PBEsol gives ordered Pd<sub>3</sub>Al<sub>0.5</sub>In<sub>0.5</sub> in Fm-3m a formation energy per atom of -0.52 eV/atom.